Crystal; Space group; Case; Theory; Remark; Result
Fe2IrPd intermetallic; P4/mmm; -0.8% equibiaxial strain in (001); PET-OMat-S (machine-learned potential); -; "ΔE vs. the undeformed cell 1.061 meV/atom; mean biaxial stress (tension positive) -1.623 GPa"
As1 Ga1 In1 P1; P-4m2; -1.2% equibiaxial strain in (110); GFN1-xTB (tight binding); -; "ΔE vs. the undeformed cell 1.803 meV/atom; mean biaxial stress (tension positive) -1.026 GPa"
cadmium mercury bromide CdHgBr4; P-4m2; -1% equibiaxial strain in (001); r2SCAN meta-GGA; -; theoretical lowest direct bandgap 2.178 eV
CoCu intermetallic; P6_3/mmc; +1% equibiaxial strain in (0001); revTPSS; -; magnetization M 0.8 μ_B/atom
magnesium lead zinc sulfide MgPbZn3S5; R3m; -; rSCAN; doubtful: it includes the strain energy of another functional's geometry; formation energy from the elements -1.0 eV atom⁻¹
Se1 Te1 Zn2; P2; -; SevenNet-l3i5 (machine-learned potential); -; bulk modulus 56 GPa
N1 P1 V2; R-3m; -; PET-OMat-S (machine-learned potential); -; formation energy from the elements -0.8 eV atom⁻¹
strontium hafnium titanium oxide Sr2HfTiO6; Amm2; -; DFT (PBE); -; distance from hafnium to the furthest atom in its first coordination sphere 2.083 Å
strontium hafnium niobium oxide Sr2HfNbO6; P4/mmm; +2.25% uniaxial deformation along [001], cell otherwise fixed; DFT (PBE); -; "DOS within ~0.2 eV of E_F 0.285 states/eV per atom; ΔE vs. the undeformed cell 6.508 meV/atom; uniaxial stress (tension positive) 6.792 GPa"
tungsten titanium oxide WTiO4; I-4m2; +1.5% equibiaxial strain in (001); DFT-LDA; -; volume per atom 11 Å^3/atom
S1 Se1 Sn2; Amm2; -; rev-vdW-DF2; -; "lattice parameter a 4.195 Å; b-axis length 4.185 Å; c-axis length 11.61 Å; calculated density 5.678 g cm⁻³; average distance from each atom to its closest neighbor 2.670 Å"
tin germanide SnGe; P6_3mc; -; WC; -; "G_H 29.32 GPa; E_VRH 74.18 GPa; total energy with respect to the P3m1 structure -35.13 meV/atom; Hill-averaged Poisson ratio 0.265; Vickers hardness H_V from an empirical formula 4.427 GPa; polycrystalline longitudinal elastic wave velocity v_l 4.104 km s⁻¹"